wurtzite GaN co-doped with Li (2.08% of cation sites) and Si (4.17% of cation sites), fully relaxed, one Ga₄₅Si₂LiN₄₈ SQS, uniform switching through the layered hexagonal (P6_3/mmc) structure / r2SCAN (remark: not checked against measurements) / energy barrier for polarization reversal: 477.1 meV per formula unit / end-point energy difference of the switching path (final minus initial) at fixed dopant arrangement: -0.2 meV per formula unit / spontaneous polarisation along c, taken as half the switched charge: 134.2 μC/cm2
Pd (space group Fm-3m), in tension along [100], other stresses relaxed / r2SCAN (remark: a lower, probably false magnetic state was set aside; past the first instability in r2SCAN) / energy relative to the unstrained structure at 37.5% tensile strain: 480.3 meV/atom / energy relative to the unstrained structure at 40% tensile strain: 529.5 meV/atom / energy relative to the unstrained structure at 42.5% tensile strain: 578.5 meV/atom / energy relative to the unstrained structure at 45% tensile strain: 626.8 meV/atom
antipolar Pbca phase of HfO₂ with La substituted on 12.5% of the cation sites and 3.12% of the O sites vacant for charge compensation, in-plane lattice fixed to the polar phase's (001) plane at -2% biaxial strain, most stable orientation of this phase, one Hf₂₈La₄O₆₂ special quasirandom structure / HSE06 on r2SCAN+rVV10 geometries (remark: not checked against measurements) / calculated electronic band gap (counting any defect levels): 5.48 eV
freestanding (110)-oriented rutile TiO₂ (P42/mnm) film 6 cation layers thick, 2×1 cell, bare, 2 Al and 1 V_O per 38 Å² cell with Al substituted for Ti, dopants in the outermost cation layer / r2SCAN+rVV10 (remark: not checked against measurements; the k-mesh can miss a band edge) / vacuum level on the side nearer the dopants minus the valence band edge energy: 7.22 eV / ionization potential on the side away from the dopants: 7.62 eV / electron affinity χ on the dopant side: 4.87 eV / surface electron affinity on the side of the slab furthest from the dopant atoms: 5.27 eV / calculated electronic band gap (counting any surface states): 2.35 eV
substitutional Ca on the Mo site in freestanding 2H-MoS₂ monolayer / HSE06 (remark: the spin is unsure; such sites, shapes and spins missed their lab check) / net magnetic moment from spin at q = 0: 2 μB
hydroxylated bixbyite In₂O₃(111) surface with 3.4 bridging OH groups per nm², C atom (in CH4GaO; bonded to 3 H and Ga) of the adsorbed product of the step O-GaMe2* + H2O → O-GaMe(OH)* + CH4 (earlier: GaMe3 binds at O-H and loses Me as CH4), 0.56 nm⁻² coverage / HSE06 ΔSCF on r2SCAN+rVV10 geometries (remark: not checked against measurements; the product may have lower forms) / ΔEB(C 1s) relative to gas-phase TMGa (C bound to 3 H and Ga): -1.15 eV
O₂Si-back-bonded Si dangling bond near the SiO₂/Si(110) interface, 1.4 Å into the amorphous SiO2 from interface 1, total charge 0, reaction: Si-H + NH3 → Si-NH2 + H2 / HSE06 (remark: one path at one site in one model; an end point may not be fully relaxed; the path dips below its start; not checked against measurements) / ΔE = E_final − E_initial: -1.18 eV
surface formed by adsorbing HF on bare rutile SnO₂(110) at an areal density of 4.7 nm⁻², reaction HF(g) → HF(surface, split or whole), 1.29 nm² surface cell / RPBE//r2SCAN+rVV10 (remark: not checked against measurements; sensitive to the slab's thickness) / mean reaction energy between zero coverage and this coverage: -1.31 eV / mean ΔE_rxn from 3.1 nm⁻² up to this coverage: -1.14 eV
iridium interstitial in amorphous ZrSiO₄, q = +2, midgap Fermi level, mean over the most stable site in each supercell / r2SCAN+rVV10 on r2SCAN geometries (remark: not checked against measurements; a learned potential made the glass) / dissolution energy relative to bulk Ir: 3.21 eV / solution energy (atomic Ir reference): -4.36 eV
reaction Mo(C6H6)2* + O* → Mo(cyclo[CCHCHCHCHCH])(C6H6)* + OH* on Mo(111) / RPBE//rev-vdW-DF2 / activation barrier with respect to the separately adsorbed reactants: 0.86 eV
amorphous 1:3:2 indium-gallium-zinc oxide, O atom (bonded to 2 In and 1 Ga; 2.67 Å from the defect) at an O vacancy (charge +2; the missing O was bonded to 2 In and 1 Ga; nearest metals In at 2.2 Å, Ga at 2.8 Å, In at 3.0 Å, Zn at 3.2 Å and Ga at 3.3 Å) / HSE06 on r2SCAN geometries (remark: such values missed their lab check; a learned potential made the glass; the sign means little, as η is near 1) / oxygen-17 quadrupolar coupling C_Q: -2.71 MHz
Zn₇MgSe₈ (space group F4̄3m), Sb replacing Se (SbSe), ordered alloy, 16e, Zn×4 at 2.47 Å on average / HSE06 (remark: not checked against measurements) / lowest value of q among the stable charge states: -1 e
Cu(P(CH3)3)Cp adsorbed on Al-terminated θ-CuAl2(001) precovered with 6.0 C2H5 per nm², surface cell area 1.83 nm² / rev-vdW-DF2 (remark: the search may have missed a lower arrangement of the layer; a rough estimate, and no saddle; the path's top lies elsewhere) / E_pen through the adlayer (relative to the gas phase): 1.98 eV
α-quartz SiO2(10-10) with 7.6 vicinal silanols per nm², band of the antisymmetric deformation of CH3 bonded to Si (6 modes per cell) at the reacting site after the step O-H* + SiMe3(NMe2) → O-SiMe3* + HNMe2, 1.3 nm² cell / r2SCAN+rVV10 (remark: such values missed their lab check in r2SCAN+rVV10; the product may have lower forms) / ν̃_harm of the band's lowest-wavenumber component: 1433 cm⁻¹ / max. harmonic freq. in the band: 1460 cm⁻¹ / harmonic vibrational frequency for an electric field normal to the surface: 1458 cm⁻¹ / band position (harmonic, electric vector parallel to the surface): 1447 cm⁻¹
amorphous In-Ga-Zn oxide (In:Ga:Zn = 3:2:1), In atom (bonded to 5 O; to 4 O without the defect; 2.45 Å from the defect) at interstitial H (charge +1; as a hydroxyl; nearest metals In at 2.4 Å, In at 2.6 Å, Ga at 3.0 Å, In at 3.1 Å and In at 3.3 Å) / r2SCAN (remark: not checked against measurements; a learned potential made the glass; without the cell's charged background, about 0.2 eV higher per unit of positive charge; with the core hole its sign may differ) / ΔEB(In 1s, initial state) with respect to the pristine-film In average: 0.47 eV / initial-state In 1s core-level shift (CLS) from the same atom's binding energy in the pristine structure: 0.04 eV
Ti₂N (space group P4₂/mnm), migration of the Br interstitial, at the highest-energy transition state for diffusion along [001], Br coordinated by 6 Ti and 6 N / r2SCAN / Br Bader charge: -0.94 e / Br Bader volume: 17.8 Å^3
Al₂O₃ on In₃GaZn₂O₈ (both amorphous), O atom (bonded to 3 Al at 1.77 to 1.88 Å; 2.4 Å from the defect's centre; 2.7 Å into the amorphous Al2O3 from the interface) at an O vacancy (charge +2; 3.3 Å into the amorphous Al2O3 from the interface) in a stack / PBEsol ΔSCF on HSE06 geometries (remark: atoms' shifts narrowly missed their lab check; one small model of the interface; includes a wider rearrangement of the stack) / O 1s core-level shift with respect to the mean binding energy in the interior of a-Al₂O₃ without the defect: 1.08 eV / O 1s core-level shift in the initial-state approximation, relative to the average for atoms inside the amorphous Al₂O₃ in the absence of the defect: 1.17 eV / O 1s CLS, screening part (ref. mean line inside defect-free a-Al₂O₃): -0.09 eV
baddeleyite-type HfO₂, N replacing O complexed with Ta replacing Hf (NO–TaHf), charge +1, spin 1/2, on the O site with 3 Hf at a mean 2.08 Å, about C1 symmetry, nucleus: Hf with 6 O at 2.03 to 2.24 Å and 1 N at 2.22 Å, 2.22 Å from the atom with the most spin / DD-PBE0 on HSE06 geometries (remark: hardly checked against measurements for such a metal; this charge is never the stable one; the isotropic part lacks core polarization) / isotropic hyperfine coupling constant of ¹⁷⁷Hf: -15.6 MHz / ¹⁷⁷Hf anisotropic hyperfine parameter b (A∥ = a + 2b): -0.60 MHz
CaF₂ (space group Fm3̄m), La interstitial (Laᵢ), in the lowest-energy configuration along its migration path / r2SCAN (remark: not checked against measurements) / lowest eigenvalue of the elastic dipole tensor in charge state +3, with the Fermi level at the VBM (positive for lattice expansion): 22.1 eV / P2 (principal elastic dipole components ordered P1 ≤ P2 ≤ P3, positive = expansive), q = +3, EF = E_VBM: 22.1 eV / largest principal value of the elastic dipole tensor in charge state +3 with the Fermi level at the VBM (positive for lattice expansion): 24.0 eV
4H-SiC (space group P6₃mc), Si antisite on the C site complexed with the F interstitial (Si_C–Fᵢ), at the k site of the C sublattice, magnetization 1 μB (charge state +2) and 0 μB (charge state +1), metastable geometry in charge state +1 / r2SCAN (remark: one charge is never the lowest (negative U); one charge would lose its carrier to a band; such values missed their lab check) / energy released on relaxing charge state +2 from the equilibrium geometry of charge state +1 to its own: 0.42 eV / mean number of phonons emitted (Huang–Rhys factor) on relaxing in charge state +2 from the charge +1 geometry: 11 / ħΩ (charge +2, +2/+1 configuration coordinate): 33 meV / energy released on relaxing charge state +1 from the equilibrium geometry of charge state +2 to its own: 0.75 eV / mean number of phonons emitted (Huang–Rhys factor) on relaxing in charge state +1 from the charge +2 geometry: 16 / ħΩ (charge +1, +2/+1 configuration coordinate): 45 meV
N_O defect near the interface between amorphous HfO₂ and the amorphous InGaZn₄O₇ beneath it, d = 6.5 Å from interface 2 into a-InGaZn₄O₇, first shell 1 Ga / 1 In / 2 Zn / r2SCAN (remark: one site in one model; a metastable level in HSE06; the glass itself may hold the carrier; includes a wider rearrangement of the stack; not converged with the cell's size; an unsure charge correction; the same calculation in HSE06 missed its lab check) / +4/+3 CTL referenced to the VBM of amorphous InGaZn₄O₇: 0.94 eV / +3/+2 CTL referenced to the VBM of amorphous InGaZn₄O₇: 1.03 eV
amorphous Si3N4 with 4.3 NH2 and 4.3 NH per nm², etch step (*N)2Si(OH)2 + H2O(g) → (*N)Si(OH)3 + *NH (H2O breaking the Si-N back bond, with a neighbouring group of the surface as the proton's relay; once the site has reacted with 1 H2O), at the Si that starts bonded to O at 1.65, O at 1.66, N at 1.74 and N at 1.74 Å, whose 1.74 Å bond breaks, 1.16 nm² cell / r2SCAN+rVV10 (remark: one patch of a glass that a learned potential made; one site of one small amorphous model; the surface is metastable, as it has a lower form) / vibrational zero-point correction to ΔE‡ with respect to the pre-reaction adsorption complex: -0.10 eV / ΔZPE (separated reactants → TS): 0.00 eV / ZPE correction to E_ads (before reaction): 0.1 eV
amorphous InGaZnO4 (cooled at 270 K/ps), O atom (neighbours Ga at 1.85 Å (which has 4 O), In at 2.11 Å (5 O), In at 2.13 Å (5 O); 2.42 Å from the defect) at an O vacancy (charge +2; the missing O was bonded to 1 In, 1 Ga and 2 Zn; nearest metals Ga at 2.2 Å, In at 2.4 Å, Zn at 2.7 Å, Zn at 2.9 Å and Ga at 3.3 Å) / LAK with a full core hole on r2SCAN geometries (remark: such values missed their lab check; a learned potential made the glass) / E_onset(with defect) − E_onset(without defect) for the same atom's O K-edge absorption: 0.30 eV / shift in the center of gravity of the O K-edge absorption relative to the same atom without the defect: -0.58 eV
SiO₂/4H-SiC (polar faces, model 3), C atom (bonded to 1 P at 1.83 Å and 3 Si at 1.94 to 2.02 Å; bonded to the added P; 1.2 Å into the 4H-SiC from the interface at the Si face (0001) of 4H-SiC) at a Si dangling bond (backed by three C) with P in place of the Si (charge +1; spin moment 1 μB; 0.8 Å into the 4H-SiC from the interface at the Si face (0001) of 4H-SiC) in a stack / HSE06 (remark: one small model of the interface) / ground-state C partial charge from intrinsic atomic orbitals: -0.96 e
slab model of the orthorhombic Pbcn Hf₀.₅Zr₀.₅O₂ (010) surface (free-standing, 6 cation layers), 4.9 x 5.7 x 5.2 Å reference cell for hkl, interleaved Hf and Zr planes, top and bottom surfaces each with 1 H₂O adsorbed per 26 Å² cell / r2SCAN+rVV10 (remark: not checked against measurements; it may have no barrier to the lower form; sensitive to the arrangement of H; only metastable) / mean bond distance of H₂O attached to 1 cation on the side with the lower vacuum level: 2.26 Å / average net Bader charge of H₂O with 1 cation neighbor at the lower-vacuum-level surface: 0.01 e
Zn4SeS3 (space group P-43m), P on Se's site, an ordered alloy / HSE06 (remark: the host's gap may be too narrow; not checked against measurements) / (1+/0) CTL above the VBM: 0.43 eV / (1+/0) CTL below the CBM: 2.61 eV / (0/1-) CTL above the VBM: 0.69 eV / (0/1-) CTL below the CBM: 2.34 eV
amorphous In-Ga-Zn oxide (In:Ga:Zn = 2:3:1), In atom (bonded to 5 O; 3.16 Å from the defect) at an O vacancy holding one H (charge +1; as H on metal; the missing O was bonded to 1 In, 1 Ga and 1 Zn; nearest metals In at 1.7 Å, Zn at 2.1 Å, Ga at 2.4 Å, In at 3.2 Å and In at 3.4 Å) / r2SCAN (remark: not checked against measurements; a learned potential made the glass; includes a lasting rearrangement of the glass; without the cell's charged background, about 0.2 eV higher per unit of positive charge; with the core hole its sign may differ) / ΔEB(In 1s, initial state) with respect to the pristine-film In average: 0.00 eV / initial-state In 1s core-level shift (CLS) from the same atom's binding energy in the pristine structure: -0.12 eV
AlH2(Me-amd) adsorbed on Al-terminated NiAl(100), Me-amd: N,N'-dimethylacetamidinate / r2SCAN+rVV10//rev-vdW-DF2 (remark: the same calculation in rev-vdW-DF2 missed its lab check on binding energies) / adsorption free energy in the harmonic approximation at 200 °C and 10 Pa: -2.34 eV / adsorption free energy in the harmonic approximation at 300 °C and 10 Pa: -1.99 eV / adsorption free energy in the harmonic approximation at 400 °C and 10 Pa: -1.64 eV
amorphous In-Ga-Zn oxide (In:Ga:Zn = 1:1:2), Zn atom (bonded to 4 O; 3.86 Å from the defect) at interstitial H (charge -1; as H on metal; nearest metals Ga at 1.7 Å, Zn at 2.2 Å, In at 2.2 Å, Zn at 2.8 Å and In at 3.1 Å) / r2SCAN (remark: not checked against measurements; a learned potential made the glass; usually not the lowest form at this charge; without the cell's charged background, about 0.2 eV higher per unit of positive charge; with the core hole its sign may differ) / ΔEB(Zn 1s, initial state) with respect to the pristine-film Zn average: 0.00 eV / initial-state Zn 1s core-level shift (CLS) from the same atom's binding energy in the pristine structure: -0.09 eV
amorphous 3:1:1 indium-gallium-zinc oxide, O atom (bonded to 4 In; 3.00 Å from the defect) at an O vacancy holding one H (charge -1; as H on metal; the missing O was bonded to 2 In, 1 Ga and 1 Zn; nearest metals Zn at 2.0 Å, Ga at 2.1 Å, In at 2.3 Å, In at 2.5 Å and In at 3.2 Å) / r2SCAN (remark: such values missed their lab check; a learned potential made the glass; it may ionize in a larger cell; metals trap two of the electrons, and in HSE06 such forms are almost never as stable as charge +1) / oxygen-17 quadrupolar coupling C_Q: 2.84 MHz / quadrupolar asymmetry parameter ηQ: 0.30
amorphous indium zinc oxide with an atomic In:Zn ratio of 1:5, O atom (neighbours Zn at 1.98 Å (which has 4 O), Zn at 1.98 Å (5 O), Zn at 2.10 Å (4 O), In at 2.22 Å (5 O)), defect-free, melt-quenched sample 1, broadened by 1 eV, energy scale aligned to the experimental peak of ZnO / r2SCAN with a full core hole (remark: not checked against measurements; a learned potential made the glass) / O K-edge XANES peak height (absolute cross section, peak 1 of 3): 1.13 Mb / O K-edge XAS peak cross-section (peak 2 of 3): 0.52 Mb / maximum cross-section of the 3rd of 3 peaks in the O K-edge absorption spectrum: 0.55 Mb
ZnSe (F-43m) with Cu on 6.25% of the Zn sites (1.4×10²¹ cm⁻³), periodic array of neutral dopants, at the undoped r2SCAN lattice, no spin-orbit coupling / HSE06 on r2SCAN geometries (remark: not checked against measurements) / Fermi-surface spectral weight of the unfolded band: 68 % / Cu character of the band at the Fermi surface: 19 % / projected weight of the undoped band on the atom to be replaced, at the Fermi surface: 1.2 %